r2SCAN + SOC run on Sc2OSe2 [C2/m], holes finished: Seebeck coefficient at 300 K (doping 1e+18 per cm³) = 458 μV/K, Seebeck coefficient at 300 K (doping 1e+19 per cm³) = 266 μV/K, Seebeck coefficient at 300 K (doping 1e+20 per cm³) = 115 μV/K, Seebeck coefficient at 300 K (doping 1e+21 per cm³) = 56 μV/K
r2SCAN + SOC run on InTeS [P21/c], electron carriers (remark: The undoped crystal's own electrons and holes change the coefficient by 10 μV/K or more up to 10¹⁹ per cm³ at 300 K, up to 10²⁰ at 600 K and up to 10²⁰ at 900 K, and the second set's often at heavier doping and lower temperature too. Those values, of which some even have their sign reversed, hang on the gap, and on giving electrons and holes the same relaxation time. r2SCAN usually makes a gap too narrow. HSE06 gives these bands a gap of 0.46 eV) finished: Seebeck coefficient at 300 K (doping 1e+18 per cm³) = -37 μV/K, Seebeck coefficient at 300 K (doping 1e+19 per cm³) = -176 μV/K, Seebeck coefficient at 300 K (doping 1e+20 per cm³) = -75 μV/K
HSE06 + SOC run on strontium zirconium oxide Sr6ZrO8 [Fm-3m], holes finished: Seebeck coefficient at 300 K (doping 1e+18 per cm³) = 774 μV/K, Seebeck coefficient at 300 K (doping 1e+19 per cm³) = 576 μV/K, Seebeck coefficient at 300 K (doping 1e+20 per cm³) = 378 μV/K, Seebeck coefficient at 300 K (doping 1e+21 per cm³) = 185 μV/K
r2SCAN + SOC run on KMgAsO4·6H2O [Pmn21], holes (remark: The holes are so heavy that they may hop rather than move in bands, which the calculation assumes) finished: Seebeck coefficient at 300 K (doping 1e+18 per cm³) = 824 μV/K, Seebeck coefficient at 300 K (doping 1e+19 per cm³) = 626 μV/K, Seebeck coefficient at 300 K (doping 1e+20 per cm³) = 428 μV/K, Seebeck coefficient at 300 K (doping 1e+21 per cm³) = 234 μV/K